First-principles data

When V_O in β-gallium sesquioxide [C2/m] (threefold (two tetrahedral Ga neighbors) O site, neutral, averaged over directions) is calculated with r2SCAN + T-matrix and Boltzmann transport (remark: this method missed its lab check; a lower structure may have been missed; this charge state may not be the stable one), the lattice thermal conductivity at 300 K (1e17 defects/cm³) is 18.7 W/(m K), the lattice thermal conductivity at 300 K (1e18 defects/cm³) is 18.7 W/(m K), the lattice thermal conductivity at 300 K (1e19 defects/cm³) is 18.5 W/(m K), the lattice thermal conductivity at 300 K (1e20 defects/cm³) is 16.7 W/(m K) and the lattice thermal conductivity at 300 K (1e21 defects/cm³) is 11.2 W/(m K).
We ran r2SCAN + T-matrix and Boltzmann transport on Sb on C's site in 4H-SiC [P63mc] (4H polytype, hexagonal (h) C site, neutral, 1 unpaired electron, 1e20 defects/cm³, averaged over directions) (remark: this method missed its lab check; leaves out scattering by the defect's spin or reorientation) and found that its lattice thermal conductivity at 300 K (free paths limited by boundaries to 20 nm) is 24.0 W/(m K), its lattice thermal conductivity at 300 K (free paths limited by boundaries to 100 nm) is 48.8 W/(m K) and its lattice thermal conductivity at 300 K (free paths limited by boundaries to 1000 nm) is 77.0 W/(m K).